Computed values

reactant complex of the gas-phase ligand exchange Al(CH3)2Cl + Si(CH3)3(N(CH3)2) → Al(N(CH3)2)(CH3)Cl + Si(CH3)4, singlet by PBE0-D3(BJ)//ωB97X-D3(BJ) (remark: not checked against measurements) → enthalpy change from the free reactants at 298 K -117.2 kJ mol⁻¹
the reactant complex of the gas-phase insertion Mo((CH3)3CN)2Cl2 + SiF2 → Mo((CH3)3CN)2(SiClF2)Cl, singlet by PW6B95-D3(BJ)//ωB97X-D3(BJ) (remark: not checked against measurements) → enthalpy change from the free reactants at 298 K -31.6 kJ mol⁻¹
product complex of the gas-phase protolysis Zr(N(CH3)2)4 + CH3OH → Zr(N(CH3)2)3(CH3O) + HN(CH3)2, singlet by r²SCAN-D4//ωB97X-D3(BJ) (remark: not checked against measurements) → enthalpy change from the free reactants at 298 K -131.7 kJ mol⁻¹
the product complex of the gas-phase ligand exchange Zr(N(CH3)2)4 + Si2H6 → ZrH(N(CH3)2)3 + CH3N(CH3)SiH2SiH3, singlet by ωB97M-V//ωB97X-D3(BJ) (remark: not checked against measurements) → enthalpy change from the free reactants at 298 K -4.5 kJ mol⁻¹